With r2SCAN, we obtain for the potassium nickel sulfide KNi2S3 (R-3m) a ΔHf of -0.75 eV atom⁻¹.